Simulation summary

Formula	System	Theory	Remark	Result
wurtzite AlN co-doped with Ga (4.17% of cation sites) and Gd (4.17% of cation sites)	stress-free, single Al44Ga2Gd2N48 special quasirandom structure, lowest-barrier path found without constraints for polarization reversal in 48 formula units	HSE06 on r2SCAN+rVV10 geometries	4f levels left out	calculated band-gap energy (at the transition state) 4.60 eV
polar orthorhombic (Pca21) HfO2 with Y on 12.5% of the cation sites and compensating vacancies on 3.12% of the O sites, with the dopants filling adjacent cation planes in turn, normal to the polar phase's c axis	stress-free, Hf28Y4O62 cell	HSE06 on r2SCAN+rVV10 geometries	not checked against measurements; a more distorted form of the stress-free polar phase is lower	calculated band-gap energy (counting any defect levels) 5.00 eV
Mg-doped rocksalt AlN with 12.5% cation substitution and charge-compensating vacancies on 4.17% of the nitrogen sites	0 GPa, Al42Mg6N46 quasirandom supercell, single configuration	LDA	the same calculation in HSE06 missed its lab check	calculated band-gap energy (counting any defect levels) 0.95 eV
layered hexagonal phase of GaN containing calcium at 8.33% and titanium at 8.33% of the cation sites, constrained to stay flat	on a wurtzite-phase (0001) template at +2% epitaxial strain, single quasirandom Ga40Ca4Ti4N48 supercell	HSE06 on r2SCAN+rVV10 geometries	this method missed its lab check	calculated band-gap energy (counting any defect levels) 2.69 eV
polar orthorhombic (Pca21) Hf0.5Zr0.5O2 with Sc on 12.5% of the cation sites and compensating vacancies on 3.12% of the O sites	(111) film at -2% biaxial strain, one quasi-random Hf14Zr14Sc4O62 cell, uniform polarization reversal through the tetragonal structure	HSE06 on r2SCAN+rVV10 geometries	the polar phase is strongly distorted	calculated band-gap energy (at the transition state) 5.35 eV
wurtzite AlN co-doped with Be (25% of cation sites) and Hf (25% of cation sites)	stress-free, single Al24Be12Hf12N48 special quasirandom structure, lowest-barrier path found without constraints for polarization reversal in 48 formula units	HSE06 on r2SCAN+rVV10 geometries	-	calculated band-gap energy (at the transition state) 3.19 eV
Mg-doped polar orthorhombic ZrO2 (Pca2₁) with Mg on 6.25% of cation sites and charge-compensating vacancies on 3.12% of O sites	(111) thin film, in-plane biaxial strain 0%, one Zr30Mg2O62 quasirandom supercell, homogeneous ferroelectric switching along the Pbcm path in which O²⁻ penetrates the cation planes	HSE06 on r2SCAN+rVV10 geometries	-	calculated band-gap energy (at the transition state) 4.61 eV
monoclinic (P21/c) Hf0.5Zr0.5O2 with Al on 6.25% of the cation sites, Ti on 3.12% of the cation sites and compensating vacancies on 1.56% of the O sites	stress-free, one quasi-random Zr15Hf14Al2TiO63 cell	HSE06	not checked against measurements	calculated band-gap energy (counting any defect levels) 5.10 eV